Formula	Case	Method	Remark	Result
clean Si(100)-p(2×2) with buckled dimers	one impact of a neutral 25 eV Ar atom, incident at 55° from the normal, on a line that passes 0.80 Å from Si at the top and 1.31 Å from Si 1.4 Å below the top, slab at 0 K	r2SCAN molecular dynamics	not checked against measurements; not converged with the k-mesh; one trajectory, not a mean	count of broken slab bonds among the remaining atoms after relaxation 3; number of new bonds in the slab between the atoms that remain, after relaxing 7
gaseous TeMe(CF3)	name: methyl(trifluoromethyl)tellurium	G0W0@ωB97X-D3(BJ)//ωB97X-D3(BJ)	not checked against measurements	binding energy of occupied level 14, counted from the highest, with levels of like energy grouped 40.6 eV
the reaction Cu(P(CH3)3)(Cp)* → Cu(Cp)* + P(CH3)3* on Al-terminated θ-CuAl2(001) precovered with 15.9 Al per nm²	1.83 nm² cell	optB88-vdW//rev-vdW-DF2	the same calculation in rev-vdW-DF2 missed its lab check on clean surfaces' barriers	TS energy vs. gas-phase reactant -1.71 eV; change in transition-state energy from the clean surface, with both energies relative to the gas -0.13 eV
Nb adatom on a free-standing 1T-HfSe2 monolayer with a nearest-neighbour Se divacancy across the layer, one vacancy in the top and one in the bottom face	-	r2SCAN+rVV10	this method missed its lab check; the empty opening is metastable	−ΔE_ads at the most stable site, relative to the free atom 5.01 eV; energy at the penetration transition state, referenced to the free atom -3.65 eV; formation energy at the most stable site, referenced to bulk Nb 1.75 eV; ΔETS for passing through the sheet (ref. bulk Nb) 3.11 eV; energy change from an adatom on the pristine sheet to the most stable site -0.96 eV; energy change from an adatom on the pristine sheet to the transition state for crossing the sheet 0.41 eV
amorphous In-Zn oxide (In:Zn = 1:1)	Zn atom (bonded to 4 O; 3.74 Å from the defect) at an O vacancy holding one H (charge +1; as H on metal; the missing O was bonded to 1 In and 2 Zn; nearest metals Zn at 1.7 Å, Zn at 1.9 Å, In at 2.2 Å, Zn at 3.3 Å and Zn at 3.5 Å)	DFT-r2SCAN	such values missed their lab check; a learned potential made the glass	C_Q(⁶⁷Zn) 21.6 MHz; quadrupole asymmetry parameter η 0.69
Zr(MeCp)2 adsorbed on Al-terminated D023-ZrAl3(110)	-	rev-vdW-DF2	this method missed its lab check	formation energy, ΔE_form, using solid Zr, CH4 gas and H2 gas as references 9.59 eV
CoCp(CO)2 adsorbed on bare monoclinic HfO2(001)	non-dissociative adsorption, θ = 0.95 nm⁻²	ωB97M-V//r2SCAN+rVV10	not checked against measurements; the surface is metastable, as it has a lower form; a bond of the surface opens	E_slab+ads − E_slab − E_ads,free -2.52 eV
α-cristobalite SiO2(101) with 4.9 single silanols per nm²	band of the Si-O stretch of OH bonded to Si (2 modes per cell) at the reacting site after the step Hf-O-H* + InMe3 → Hf-O-InMe2* + CH4 (earlier: HfCl4 binds at O-H and loses Cl as HCl, then H2O replaces the grafted group's Cl with OH, releasing HCl (three times)), 1.6 nm² cell	DFT-PBEsol	not checked against measurements; noisy force constants; the product may have lower forms; rough, from few k-points	IIR per cell (in-plane, x + y) 200 km/mol
octafluorocyclobutane adsorbed on amorphous Al2O3 with 7.2 F per nm²	non-dissociative adsorption, θ = 0.90 nm⁻²	r2SCAN+rVV10	one small patch, and a learned potential made the glass; the surface is metastable, as it has a lower form	adsorption-induced deformation energy of the surface 0.06 eV; adsorbate contribution to the deformation energy 0.04 eV; interaction energy between the distorted adsorbate and distorted surface -0.70 eV; nonlocal dispersion contribution to the adsorption energy -0.32 eV
homogeneous gas reaction OsO4 + HBr → OsO3(OH)Br (addition route)	-	CCSD(T)//ωB97X-D3(BJ)	not checked against measurements; its basis overbinds saddles with such heavy atoms, so the barrier is probably too low	activation enthalpy at 298 K relative to the separated reactants on the singlet surface 80.9 kJ mol⁻¹
a-InGaZnO (In:Ga:Zn = 3:2:1)	O atom (neighbours Ga at 1.93 Å (which has 4 O), Zn at 1.97 Å (4 O), Ga at 2.00 Å (4 O), In at 2.21 Å (5 O); 2.47 Å from the defect) at an O vacancy (charge +2; the missing O was bonded to 2 In, 1 Ga and 1 Zn; nearest metals Ga at 2.0 Å, In at 2.1 Å, Zn at 2.2 Å, In at 2.2 Å and In at 3.4 Å)	r2SCAN with a full core hole	such values missed their lab check; a learned potential made the glass	O K-edge absorption onset shift relative to the same atom without the defect 0.26 eV; shift of the intensity-weighted mean energy of the O K-edge absorption vs. the same atom with the defect absent -0.08 eV
amorphous In-Zn oxide (In:Zn = 2:1)	24 Zn atoms, defect-free, quenched sample 4	LAK on r2SCAN geometries	such values missed their lab check; a learned potential made the glass	mean absolute ⁶⁷Zn NQCC (C_Q) over all Zn nuclei 20.0 MHz; site-averaged magnitude of the ⁶⁷Zn NMR quadrupolar coupling C_Q (16 sites with 4 O in the first coordination shell) 19.3 MHz; site-averaged magnitude of the ⁶⁷Zn NMR quadrupolar coupling C_Q (8 sites with 5 O in the first coordination shell) 21.4 MHz